Calculated properties

Q: What does LDA give for hexagonal ScRu₃B₂ (P6/mmm, #191)?
A: The theoretical bandgap energy is 0.00 eV.

Task: estimate the HSE result for tetragonal Au₃AgCu₂ (P4/mmm, #123).
Answer: theoretical bandgap energy 0.00 eV

Task: estimate the HSEsol result for hexagonal NiSn (P6₃/mmc, #194) (under uniaxial strain of -0.75% in the [0001] direction).
Answer: theoretical bandgap energy 0.00 eV

Q: What does HSE give for orthorhombic LiNO₂ (Imm2, #44)?
A: The theoretical bandgap energy is 4.12 eV.